the reaction Ru(Me-amd)(CO)2* → Ru(Me-amd)(CO)* + CO* on Ru(10-11) (Me-amd: N,N'-dimethylacetamidinate) was studied in harmonic transition-state theory on RPBE//rev-vdW-DF2, where its log10 of the forward rate constant in s⁻¹ (200 °C) equals 11.3, its log10 of the forward rate constant in s⁻¹ (300 °C) equals 11.7 and its log10 of the forward rate constant in s⁻¹ (400 °C) equals 11.9.